DFT results

crystal; system; functional; remark; result
MgO; native oxygen interstitial (O(i)), spin magnetic moments of 1 and 0 μB in charge states -1 and -2, respectively; HSE06; "one charge is never the lowest (negative U); one vibration describes it poorly; such values missed their lab check"; "Huang–Rhys factor S for relaxation in charge state -1 from the geometry of charge state -2 55; accepting-mode phonon energy ħΩ for charge state -1, along the -1/-2 configuration coordinate 39 meV; Huang–Rhys factor S for relaxation in charge state -2 from the geometry of charge state -1 53; accepting-mode phonon energy ħΩ for charge state -2, along the -1/-2 configuration coordinate 48 meV"
GaAs; pair made of arsenic-site selenium and a missing arsenic atom (Se(As)–V(As)), spin magnetic moments of 0 and 1 μB in charge states 0 and -1, respectively; HSE06; "one charge is never the lowest (negative U); the same atoms are lower as another defect; it has rearranged away from the named sites; one vibration describes it poorly; such values missed their lab check"; "Huang–Rhys factor S for relaxation in charge state 0 from the geometry of charge state -1 53; accepting-mode phonon energy ħΩ for charge state 0, along the 0/-1 configuration coordinate 11 meV; Huang–Rhys factor S for relaxation in charge state -1 from the geometry of charge state 0 81; accepting-mode phonon energy ħΩ for charge state -1, along the 0/-1 configuration coordinate 9 meV; PL FWHM (0 K, hole capture, initial charge -1) 0.07 eV"